crystal  space group  theory  mean distance from the La site to its 7 nearest neighbours [Å]
La6SiC2I6  C2/m  r2SCAN+D3(BJ)  3.157